| Compound | Case | Theory | Remark | Result |
|---|---|---|---|---|
| bare Ru(0001) | reaction Ru(EtCp)(NC4H4) → C11H12NRu* + H* (by C-H scission; Ru(EtCp)(NC4H4) = (ethylcyclopentadienyl)(pyrrolyl)ruthenium) at a full inhibitor layer of acetic acid (bound by AcOH → C2H3O2* + ½ H2; 7.6 per nm²), less one molecule per cell,, 1.57 nm² cell | r²SCAN+rVV10 | not checked against measurements | E(adsorbed products) − E(separated reactants) 0.52 eV |
| Mo–ring bond cleavage in adsorbed Mo(cyclo[C(CH2)CHCHCHCHCH]) on Mo(110), giving Mo* and cyclo[C(CH2)CHCHCHCHCH]* | - | r²SCAN+rVV10//rev-vdW-DF2 | this method puts whole depositions too far uphill | ΔE of reaction with adsorbates at infinite separation -0.05 eV |